Simulation summary

Q: What does DFT-PBEsol give for ordered ScAl₀.₅Ga₀.₅O₃ in R3, no. 146 (-1.2% (0001) biaxial strain)?
A: The E(ε) − E(0) is 4.324 meV per atom and the avg. in-plane stress (+ = tension) is -5.379 GPa.

Task: estimate the PET-OMat-S+D3(BJ) (machine-learned potential) result for corundum-type diindium trioxide in R3̄c, no. 167 (-2% (0001) biaxial strain).
Answer: E(ε) − E(0) 9.591 meV per atom and avg. in-plane stress (+ = tension) -5.955 GPa

Q: What does DFT-PBE give for RbGa₃ intermetallic in I4̄m2, no. 119 (+2.4% (100) biaxial strain)?
A: The E(ε) − E(0) is 4.576 meV per atom and the avg. in-plane stress (+ = tension) is 1.158 GPa.

Task: estimate the DFT-PBE result for a sheet of WS2 (+0.5% uniaxial strain in its plane, at right angles to a shortest lattice vector).
Answer: E(ε) − E(0) 0.325 meV per atom and uniaxial stress (tension positive) 0.707 N/m

Q: What does PET-OMat-S (machine-learned potential) give for TiRuSi in Pnma (+1.5% shear strain between [001] and [010])?
A: The E(ε) − E(0) is 0.872 meV per atom and the shearing stress is 1.311 GPa.

Q: What does PET-MAD-S 1.6 (machine-learned potential) give for B₂S₂Te in I4₁md, no. 109 (-3.6% uniaxial deformation along [110], cell otherwise fixed)?
A: The E(ε) − E(0) is 10.89 meV per atom and the uniaxial tensile stress (negative in compression) is -6.006 GPa.

Q: What does PET-OMat-S (machine-learned potential) give for GeSi₂O₆ in C222, no. 21 ((001)-plane biaxial strain: +1%, cell clamped out of plane)?
A: The E(ε) − E(0) is 2.252 meV per atom and the avg. in-plane stress (+ = tension) is 2.390 GPa.

Q: What does r2SCAN+D4 give for lanthanum sesquioxide in P3̄m1, no. 164 (+1.2% (101̄0) biaxial strain)?
A: The E(ε) − E(0) is 1.726 meV per atom and the avg. in-plane stress (+ = tension) is 1.388 GPa.

Q: What does MACE-MPA-0 (machine-learned potential) give for SnSi₂O₆ in C222, no. 21 (-0.8% (001) biaxial strain)?
A: The E(ε) − E(0) is 0.600 meV per atom and the avg. in-plane stress (+ = tension) is -0.726 GPa.

Task: estimate the DFT-PBE result for a 2D form of aluminium trichloride (both in-plane lattice constants changed by +3%).
Answer: E(ε) − E(0) 11.10 meV per atom and avg. in-plane σ2D (tension > 0) 1.436 N/m

Task: estimate the r2SCAN+D3(BJ) result for Bi₅SbSe₂Te₇ in P3m1, no. 156 (+0.5% (0001) biaxial strain).
Answer: E(ε) − E(0) 0.377 meV per atom and avg. in-plane stress (+ = tension) 0.363 GPa

Task: estimate the PET-OMat-S+D3(BJ) (machine-learned potential) result for ordered Cd₀.₄Zn₀.₆S in R3m, no. 160 ((112̄0)-plane biaxial strain: -3%, cell clamped out of plane).
Answer: E(ε) − E(0) 20.48 meV per atom and avg. in-plane stress (+ = tension) -5.325 GPa

Task: estimate the DFT-PBEsol result for paraelectric LiNbO3 in R-3c (+3% biaxial strain in the (0001) plane, other dimensions held).
Answer: E(ε) − E(0) 18.64 meV per atom and avg. in-plane stress (+ = tension) 8.634 GPa

Q: What does DFT-PBE give for lanthanum yttriate in P3m1, no. 156 (-0.5% (101̄0) biaxial strain)?
A: The E(ε) − E(0) is 0.209 meV per atom and the avg. in-plane stress (+ = tension) is -0.390 GPa.

Q: What does PET-MAD-S 1.6 (machine-learned potential) give for ordered Sn₀.₂₅Si₀.₇₅C in P4̄3m, no. 215 (uniaxial strain ε = +1% along [111])?
A: The E(ε) − E(0) is 1.594 meV per atom and the uniaxial tensile stress (negative in compression) is 4.398 GPa.

Task: estimate the PBE+D3(BJ) result for W3MoS3Se5 in Cm (-0.8% biaxial strain in the (100) plane).
Answer: E(ε) − E(0) 2.042 meV per atom and avg. in-plane stress (+ = tension) -2.084 GPa

Task: estimate the PET-OMat-S (machine-learned potential) result for CaCu5-type lanthanum pentanickel in P6/mmm, no. 191 (+1.5% (112̄0) biaxial strain).
Answer: E(ε) − E(0) 4.142 meV per atom and avg. in-plane stress (+ = tension) 3.058 GPa

Q: What does PET-OMat-S (machine-learned potential) give for Fe₂Co intermetallic in Fmmm, no. 69 ((010)-plane biaxial strain: +1.5%, cell clamped out of plane)?
A: The E(ε) − E(0) is 6.226 meV per atom and the avg. in-plane stress (+ = tension) is 5.690 GPa.

Task: estimate the DFT-PBE result for AgLiGeO₃ in Pmm2, no. 25 (uniaxial strain ε = -1% along [001]).
Answer: E(ε) − E(0) 0.167 meV per atom and uniaxial tensile stress (negative in compression) -0.221 GPa

Task: estimate the DFT-PBEsol result for Sn9Si7 in Cm (+3.6% biaxial strain in the (001) plane, other dimensions held).
Answer: E(ε) − E(0) 26.52 meV per atom and avg. in-plane stress (+ = tension) 3.953 GPa

Task: estimate the PET-OMat-S (machine-learned potential) result for monoclinic hafnium(IV) oxide in P2₁/c, no. 14 (+1.5% (001) biaxial strain).
Answer: E(ε) − E(0) 6.287 meV per atom and avg. in-plane stress (+ = tension) 5.733 GPa

Q: What does DFT-PBE give for ordered Sn₀.₅Ge₀.₅Se in R3̄m, no. 166 (-1.5% (112̄0) biaxial strain)?
A: The E(ε) − E(0) is 4.235 meV per atom and the avg. in-plane stress (+ = tension) is -1.764 GPa.

Q: What does GFN1-xTB (tight binding) give for rock-salt TiN in Fm-3m (+2% biaxial strain in the (001) plane, other dimensions held)?
A: The E(ε) − E(0) is 13.04 meV per atom and the avg. in-plane stress (+ = tension) is 9.663 GPa.

Q: What does PET-OMat-S+D3(BJ) (machine-learned potential) give for wurtzite ZnO in P63mc (+0.75% uniaxial strain along [11-20])?
A: The E(ε) − E(0) is 0.261 meV per atom and the uniaxial tensile stress (negative in compression) is 0.884 GPa.

Task: estimate the DFT-PBE result for pyrite-type tin(IV) oxide in Pa3̄, no. 205 ((111)-plane biaxial strain: +2%, cell clamped out of plane).
Answer: E(ε) − E(0) 11.34 meV per atom and avg. in-plane stress (+ = tension) 7.905 GPa

Q: What does Stillinger-Weber (force field) give for ZnCd2Hg3S3Te3 in Cm (+1% biaxial strain in the (001) plane)?
A: The E(ε) − E(0) is 1.870 meV per atom and the avg. in-plane stress (+ = tension) is 1.047 GPa.

Task: estimate the DFT (LDA) result for mercury tin selenide (Hg₂SnSe₄) in I4̄, no. 82 (-2% (001) biaxial strain).
Answer: E(ε) − E(0) 4.062 meV per atom and avg. in-plane stress (+ = tension) -1.232 GPa

Task: estimate the DFT-PBE result for Au5Ag in P2/m (+2.4% biaxial strain in the (001) plane) (remark: doubtful).
Answer: E(ε) − E(0) 8.123 meV per atom

Task: estimate the DFT-PBEsol result for ordered Mg₀.₅Cd₀.₅GeP₂ in I4̄, no. 82 (-1.2% (001) biaxial strain).
Answer: E(ε) − E(0) 1.855 meV per atom and avg. in-plane stress (+ = tension) -1.100 GPa

Task: estimate the SevenNet-l3i5 (machine-learned potential) result for ordered Ta₀.₄Nb₀.₆N in P6̄m2, no. 187 (-2.4% (0001) biaxial strain).
Answer: E(ε) − E(0) 32.04 meV per atom and avg. in-plane stress (+ = tension) -20.45 GPa

Q: What does GFN1-xTB (tight binding) give for graphite (C) in P63/mmc (+0.5% biaxial strain in the (0001) plane)?
A: The E(ε) − E(0) is 1.974 meV per atom and the avg. in-plane stress (+ = tension) is 7.311 GPa.

Q: What does MACE-MPA-0 (machine-learned potential) give for RuIr3O8 in R-3 (+2% biaxial strain in the (11-20) plane)?
A: The E(ε) − E(0) is 10.97 meV per atom and the avg. in-plane stress (+ = tension) is 8.443 GPa.